First-principles data

Zr3Ti3Sn2P [P-62m] by PET-OMat-S (machine-learned potential) -> heat of formation -0.74 eV per atom
SnMg3SeTe3 [Pmm2] by AM05 -> heat of formation -0.65 eV per atom